compound, symmetry, case, theory, remark, isotropic component of the aluminum-27 hyperfine interaction [MHz], axial part b of the aluminum-27 hyperfine interaction (A∥ = A_iso + 2b) [MHz]
wurtzite AlN, P63mc, "S on N's site next to a vacancy of Al, charge -1, spin 1/2, about C1 symmetry, nucleus: Al with 3 N at 1.86 to 1.88 Å and 1 S at 2.23 Å, 5.16 Å from the atom with the most spin", DD-PBE0 on HSE06 geometries, "rough, as it's sensitive to the k-mesh; the isotropic part lacks core polarization", 3.25, 1.55
α-alumina, -, "Mo interstitial, charge +2, spin 1, about S6 symmetry, nucleus: Al with 6 O at 1.82 to 2.00 Å, 3.71 Å from the atom with the most spin, mean of 6 alike", DD-PBE0 on HSE06 geometries, the isotropic part lacks core polarization, 3.21, 0.56